Calculated properties

| crystal | case | theory | remark | log10 of the net rate per site in s⁻¹ at 150 °C, ignoring competing reactions | log10 of the net rate per site in s⁻¹ at 250 °C, ignoring competing reactions | log10 of the net rate per site in s⁻¹ at 350 °C, ignoring competing reactions | log10 of the net rate per site in s⁻¹ at 450 °C, ignoring competing reactions |
|---|---|---|---|---|---|---|---|
| non-crystalline Si3N4 with 4.3 surface NH2 and 4.3 surface NH per square nanometer | reaction N-H* + Si(nBu)(OH)3 → N-Si(nBu)(OH)2* + H2O (Si(nBu)(OH)3 = butyltrihydroxysilane), 1.16 nm² periodic slab, gas held at 10 Pa | transition-state theory on HSE06-D3(BJ)//r2SCAN+rVV10 | r2SCAN+rVV10 missed its lab check on sticking probabilities; its edge-sharing tetrahedra may be unusually reactive; one patch of a glass that a learned potential made; the slab has a lower form; with estimated vibrations | -7.0 | -5.3 | -5.1 | -4.9 |